First-principles data

According to PBE0, ABW-type AlO₄RbSi has a volume of 15.6 Å³/atom.